Q: What does DFT (PBEsol) give for MgCu2O4 (Pmna, #53)?
A: The volume is 10.4 Å³/atom.

Task: estimate the r2SCAN+rVV10 result for SrRhSn (P4/nmm, #129).
Answer: density of states within about 0.2 eV of the Fermi level 0.716 states/eV per atom

Q: What does DFT (PBEsol) give for In5GaTe4 (C2/m, #12)?
A: The bulk modulus is 38 GPa.

Q: What does SOGGA give for K2SnHfSe4 (P2/m, #10) (+1.12% shear deformation between [100] and [010])?
A: The energy relative to the unstrained cell is 0.335 meV/atom and the shear stress is 0.353 GPa.